{"formula": "Li3InRh2O6", "sg": "C2/m, #12", "xc": "r2SCAN meta-GGA", "atomic volume [Å^3/atom]": 9.9}
{"formula": "SrCaSn(PO4)2", "sg": "P2_1/m, #11", "xc": "r2SCAN meta-GGA", "energy above the convex hull [meV per atom]": 34, "cohesion energy [eV atom⁻¹]": 5.55, "mass density [g/cm^3]": 3.86, "SOC-corrected formation energy [eV atom⁻¹]": -2.731}
{"formula": "AgCuSbTe3", "sg": "P2_1/m, #11", "xc": "r2SCAN+rVV10", "bandgap calculated with spin–orbit coupling (SOC) [eV]": 0.00}
{"formula": "Na2Ni2ZrS4", "sg": "P-1", "xc": "HSE06 hybrid DFT", "calculated band-gap energy [eV]": 0.70}